{"compound": "InGaZnO4 (amorphous, low density, 4.75 g/cm³)", "system": "24 In atoms, pristine structure from quench run 6", "method": "r2SCAN with semicore states", "remark": "such values missed their lab check, which had only other elements; a learned potential made the glass", "site-averaged absolute value of C_Q for ¹¹⁵In (all In sites) [MHz]": 240, "¹¹⁵In QCC C_Q (mean magnitude over the 3 atoms with an oxygen coordination number of 4) [MHz]": 230, "¹¹⁵In QCC C_Q (mean magnitude over the 16 atoms with an oxygen coordination number of 5) [MHz]": 237, "¹¹⁵In QCC C_Q (mean magnitude over the 5 atoms with an oxygen coordination number of 6) [MHz]": 255}